With rSCAN, we obtain for ordered Na0.5Li0.5TaO3 in R3 (remark: doubtful: it includes the strain energy of another functional's geometry) a mixing enthalpy with respect to R3c LiTaO3 and R3c NaTaO3 of 18.58 meV/atom.
Calculations on a (110)-oriented surface of molybdenum tetraboride in Immm (10.1 Å thin film) with PBE yield a work function of 5.02 eV.